Computed values

We ran DFT (r2SCAN) on CuV2O6 (copper metavanadate) (#2) (start: r²SCAN) and found that its band gap of the r2SCAN run from which G0W0 starts is 1.36 eV.
We ran r2SCAN+U on Zn2NiTa2O8 (#15) and found that its formation energy is -2.5 eV per atom.
When Zn2SeS (#115) is calculated with AMSET (r2SCAN's bands fitted to HSE06's, with spin-orbit coupling), the share of polar phonons in the pure crystal's scattering of holes at 300 K is 96 %, the ratio of the best axis's peak power factor with holes at 300 K by AMSET to the worst axis's at that doping is 1.0, the peak power factor with holes at 300 K by AMSET along the best axis is 17.1 μW/(cm K²), the conductivity with 10¹⁹ holes per cm³ at 300 K by AMSET is 59 S/cm and the mobility with 10¹⁹ holes per cm³ at 300 K by AMSET is 37 cm²/(V s).
When LiBa2OsO6 (Fm-3m) is calculated with r2SCAN, the formation energy is -2.3 eV per atom.
We ran r2SCAN on SmAgAs2 (#62) (remark: 4f moments left out) and found that its net magnetic moment is 0.0 μB per atom.
We ran spin-polarised G0W0 from r2SCAN (with r2SCAN+U's spin-orbit coupling added) on YCrO3 (yttrium chromite) (#62) (start: r²SCAN) and found that its band gap by G0W0 from r2SCAN with spin-orbit coupling is 3.85 eV, its splitting of the conduction edge between the spins by G0W0 from r2SCAN with spin-orbit coupling is 0.00 eV and its margin from the conduction edge up to the lowest empty d level by G0W0 from r2SCAN with spin-orbit coupling is 0.00 eV.
We ran r2SCAN+U on TiV2O4 (#74) and found that its shear modulus is 80 GPa and its Young's modulus is 199 GPa.
We ran anisotropic Eliashberg theory in r2SCAN on YNiC2 (#38) and found that its superconducting temperature by anisotropic Eliashberg theory in r2SCAN, with any correction for spin-orbit coupling is 2.1 K.
When VMnCoGa (F-43m) is calculated with r2SCAN, the formation energy is -0.2 eV per atom.
When BaGe3 (#194) is calculated with r2SCAN, the theoretical band gap is 0.0 eV. Experimentally, it has a band gap of 0 eV (P63/mmc, a metal, no gap).
We ran r2SCAN on Zr2Ge3Si (#51) and found that its bulk modulus is 120 GPa.
When La3AlO6 (#36) is calculated with Boltzmann equation in r2SCAN, the share of the lattice thermal conductivity that is tunnelling between modes at 300 K by the Boltzmann equation in r2SCAN is 12.95 %, the ratio of the best direction's lattice thermal conductivity to the worst's at 300 K by the Boltzmann equation in r2SCAN is 1.69, the lattice thermal conductivity in r2SCAN at 300 K in the worst direction is 2.25 W/(m K), the mean width of the phonons, as a share of their frequency, at 300 K by the Boltzmann equation in r2SCAN is 2.50 % and the mean lattice thermal conductivity at 300 K by the Boltzmann equation in r2SCAN is 2.97 W/(m K).